Calculated properties

gas-phase reaction Fe(acnac)2 → Fe(acnac) + acnac, acnac: 4-methylamino-3-penten-2-onato
functional: a collision-limit estimate on PBE0-D3(BJ)
remark: not checked against measurements; a ground state's spin is unsure
log10 of an upper bound on the high-pressure rate constant in s⁻¹ (200 °C): -30.4
log10 of an upper bound on the high-pressure rate constant in s⁻¹ (300 °C): -21.5
log10 of an upper bound on the high-pressure rate constant in s⁻¹ (400 °C): -15.3

gas-phase reaction Y(hfac)3 → Y(hfac)2 + hfac, hfac: hexafluoroacetylacetonato
functional: a collision-limit estimate on ωB97M-V//PBE0-D3(BJ)
remark: not checked against measurements
log10 of an upper bound on the high-pressure rate constant in s⁻¹ (200 °C): -33.3
log10 of an upper bound on the high-pressure rate constant in s⁻¹ (300 °C): -23.7
log10 of an upper bound on the high-pressure rate constant in s⁻¹ (400 °C): -17.0

gas-phase reaction [CuBr]2 → 2 CuBr
functional: a collision-limit estimate on ωB97M-V//PBE0-D3(BJ)
remark: not checked against measurements
log10 of an upper bound on the high-pressure rate constant in s⁻¹ (200 °C): -6.8
log10 of an upper bound on the high-pressure rate constant in s⁻¹ (300 °C): -2.7
log10 of an upper bound on the high-pressure rate constant in s⁻¹ (400 °C): 0.2

gas-phase reaction [ZnMeI]2 → 2 ZnMeI
functional: a collision-limit estimate on ωB97M(2)//PBE0-D3(BJ)
remark: not checked against measurements
log10 of an upper bound on the high-pressure rate constant in s⁻¹ (200 °C): 10.2
log10 of an upper bound on the high-pressure rate constant in s⁻¹ (300 °C): 11.2
log10 of an upper bound on the high-pressure rate constant in s⁻¹ (400 °C): 12.0

gas-phase reaction Cd(OH)2 → Cd(OH) + OH
functional: a collision-limit estimate on PBE0-D3(BJ)
remark: not checked against measurements
log10 of an upper bound on the high-pressure rate constant in s⁻¹ (200 °C): -18.6
log10 of an upper bound on the high-pressure rate constant in s⁻¹ (300 °C): -12.3
log10 of an upper bound on the high-pressure rate constant in s⁻¹ (400 °C): -7.9

gas-phase reaction Si(NCO)4 → Si(NCO)3 + NCO
functional: a collision-limit estimate on PBE0-D3(BJ)
remark: not checked against measurements
log10 of an upper bound on the high-pressure rate constant in s⁻¹ (200 °C): -36.3
log10 of an upper bound on the high-pressure rate constant in s⁻¹ (300 °C): -26.5
log10 of an upper bound on the high-pressure rate constant in s⁻¹ (400 °C): -19.7

gas-phase reaction [ZnMe(NEt2)]2 → 2 ZnMe(NEt2)
functional: a collision-limit estimate on r2SCAN-D4//PBE0-D3(BJ)
remark: not checked against measurements
log10 of an upper bound on the high-pressure rate constant in s⁻¹ (200 °C): 7.4
log10 of an upper bound on the high-pressure rate constant in s⁻¹ (300 °C): 9.5
log10 of an upper bound on the high-pressure rate constant in s⁻¹ (400 °C): 11.0

gas-phase reaction [Cd(OH)2]2 → 2 Cd(OH)2
functional: a collision-limit estimate on PBE0-D3(BJ)
remark: not checked against measurements; a structure keeps a stray imaginary mode
log10 of an upper bound on the high-pressure rate constant in s⁻¹ (200 °C): 3.1
log10 of an upper bound on the high-pressure rate constant in s⁻¹ (300 °C): 5.6
log10 of an upper bound on the high-pressure rate constant in s⁻¹ (400 °C): 7.4